Calculated properties

DFT (r2SCAN) predicts that Pd12Cu6Sb (space group R-3) has a V$_{zz}$ at the Cu nucleus of 0.68 ×10²¹ V/m², a Cu quadrupolar asymmetry parameter η$_Q$ of 0.78, an absolute value of the nuclear quadrupole coupling constant of copper of 3.62 MHz, a Cu NQR frequency ν$_{NQR}$ (highest line) of 1.98 MHz, a V$_{zz}$ at the Sb nucleus of 3.09 ×10²¹ V/m² and a Sb quadrupolar asymmetry parameter η$_Q$ of 0.00. DFT (r2SCAN) predicts that platinum trifluoride (PtF$_3$) (space group R-3) has an average Bader charge of Pt of 1.70 e and an average Bader charge of F of -0.57 e. DFT (r2SCAN) predicts that La$_6$RuRh$_2$Pt (space group R3) has a ρλ figure of merit along the worst transport axis of 37.9 ×10⁻¹⁶ Ω m². DFT (r2SCAN) gives TaNb$_2$Al$_2$ (space group P4/mbm) a mean atoms-in-molecules (AIM) basin volume for Ta of 20.0 Å3, a mean atoms-in-molecules (AIM) basin volume for Nb of 18.0 Å3 and a mean atoms-in-molecules (AIM) basin volume for Al of 13.5 Å3. DFT (r2SCAN) predicts that Hf2ZrNbN (space group P4/mmm) has a Hf–N nearest-neighbor distance of 2.21 Å, a Zr–N nearest-neighbor distance of 2.27 Å and a Zr–Nb nearest-neighbor distance of 3.13 Å. DFT (r2SCAN) predicts that Y$_2$Ni$_2$Ga (space group Immm) has an incompressibility of 99 GPa. r2SCAN+U predicts that iron(III) fluoride (FeF$_3$) (space group Pm-3m) has a total magnetic moment per atom of 0.00 μB/atom. r2SCAN+rVV10 gives PbMo$_2$O$_5$(SeO$_3$)$_2$ (space group P-1) a B/G of 1.74, a longitudinal acoustic velocity of 3.76 km s⁻¹, a transverse sound velocity of 2.15 km s⁻¹, a v$_m$ of 2.39 km s⁻¹, a θ$_D$ of 291 K and a minimum lattice thermal conductivity of 0.75 W/(m·K).